Calculated properties

* Fe13 Ge2 (P-1, No. 2), (11-2) facet: r2SCAN surface energy 2.15 J/m²
* As4 Si3 (P-43m, No. 215): r2SCAN density 4.22 g/cm³, energy above competing phases 68 meV/atom, cohesive energy 3.69 eV/atom